Calculated properties

F⁻-mediated scission of Si-N in SiF2-NH of ring SiF2NH(SiH2NH) (cluster model for silicon nitride) in water, 3 additional explicit water molecules, 1 M etchant, associative mechanism by r2SCAN-D4/SMD//B3LYP-D4 (remark: this method missed its lab check; ωB97M-V's Si-N barriers are far below those from measured etch rates) → ΔG‡(25 °C, largest rise from reactants or any earlier minimum) 27.3 kJ mol⁻¹, log10 of the reaction rate per bond in 1/s from the Eyring equation at 25 °C with 1 M etchant 8.0
a-In–Ga–Zn–O with cation ratio In:Ga:Zn = 2:1:3, O atom (bonded to 2 In and 2 Zn; 2.35 Å from the defect) at interstitial H (charge -1; as H on metal; nearest metals Zn at 1.9 Å, In at 1.9 Å, Zn at 2.1 Å, Zn at 2.2 Å and In at 3.4 Å) by DFT (r2SCAN) (remark: such values missed their lab check; a learned potential made the glass; usually not the lowest form at this charge; includes a lasting rearrangement of the glass) → electric quadrupole coupling constant C_Q of the O-17 nucleus -4.20 MHz, η (EFG) 0.10
gaseous Co(SiCl3)(CO)2, name: dicarbonyl(trichlorosilyl)cobalt by binary-encounter-Bethe (BEB) theory on G0W0 levels//ωB97X-D3(BJ) (remark: not checked against measurements; a ground state's spin is unsure) → electron collisional ionisation rate coefficient in a Maxwellian plasma with kT_e = 2 eV 6e-16 m³/s, electron collisional ionisation rate coefficient in a Maxwellian plasma with kT_e = 3 eV 4.6e-15 m³/s, electron collisional ionisation rate coefficient in a Maxwellian plasma with kT_e = 5 eV 2.9e-14 m³/s, electron collisional ionisation rate coefficient in a Maxwellian plasma with kT_e = 10 eV 1.5e-13 m³/s
amorphous SiOCN (hydrogen content 11 at.%, cell composition Si40O40N18C10H14), reaction Si-O + H2S → Si-SH + H-O of one molecule with one Si-O bond, at a representative 1.61 Å Si–O bond, attacked Si coordinated by 2 O, 1 N and 1 C, leaving O by 2 Si, Si–O–Si angle 152° by r2SCAN+rVV10 (remark: the glass is a bond-switching model) → zero-point correction ΔE_ZPE for the intact molecule adjacent to the bond before reaction (vs. isolated molecule and pristine glass) 0.10 eV
ZB gallium arsenide, vacancy-boron pair (Vac_{Ga}–B_{Ga}), charge -2, spin 1/2, about Cs symmetry, nucleus: As with 1 B at 2.16 Å and 3 Ga at 2.49 Å, 3.48 Å from the atom with the most spin by PBEsol on HSE06 geometries (remark: the isotropic part lacks core polarization; in a test radical the isotropic part was over 25% off the all-electron value) → ⁷⁵As isotropic hfcc 56.5 MHz, ⁷⁵As anisotropic hyperfine constant b (A∥ = a + 2b) 12.2 MHz
Ge–H bond oxidation in GeH(GeH3)(OH)-H (germanium cluster model) by aqueous H2O2, microsolvated by 3 additional H2O, c(etchant) = 1 mol/L, oxidation in multiple steps by ωB97M-V/SMD//B3LYP-D4 (remark: this method missed its lab check; ωB97M-V's barriers for Ge and SiGe are far above those from measured etch rates) → gas-phase electronic contribution to ΔG‡ at 25 °C 76.3 kJ mol⁻¹, solvation part of ΔG_act (continuum model, T = 25 °C) 31.3 kJ mol⁻¹, contribution of the zero-point energy change to the free energy of activation at 25 °C -1.3 kJ mol⁻¹, thermal enthalpy part of the Gibbs energy barrier at 25 °C 1.3 kJ mol⁻¹, −TΔ‡S (25 °C) 47.3 kJ mol⁻¹
the reaction Sc(MeCp)3* → Sc(MeCp)2* + (MeCp)* on Al/Sc-terminated Al3Sc(111) precovered with 2.5 CH3CH(CH2)CH3 per nm², 2.03 nm² cell by harmonic transition-state theory on rev-vdW-DF2 (remark: this method missed its lab check on clean surfaces' barriers; the barrier may be too high, as the path starts above the reactants' lowest state; any barrier to entering the layer is left out; only an estimate, as no saddle converged; may be too fast, as any rise to the separated fragments isn't counted) → log10 of the reactive sticking probability at 300 °C, assuming no blocking by the layer -4.9
gas-phase dissociative ionization e⁻ + ScH(NMe2)2 → Sc(NMe2)2 + H⁺ + 2 e⁻ by ωB97M-V//ωB97X-D3(BJ) (remark: not checked against measurements) → minimum energy thermochemically required for the reaction at 0 K 16.74 eV